At the r2SCAN meta-GGA level, tetragonal nickel dicyanamide (NiC4N6) (space group P42/mnm, tetragonal) shows a degree of elongation of the equilibrium particle shape of 4.04, a flatness of the equilibrium crystal shape of 1, a relative area of the most exposed facet family in the Wulff construction of 57 %, a Wulff-averaged surface energy of 0.21 J/m2, a formation energy at a particle size of 5 nm of 0.345 eV atom⁻¹ and a Wulff shape sphericity Ψ of 0.75.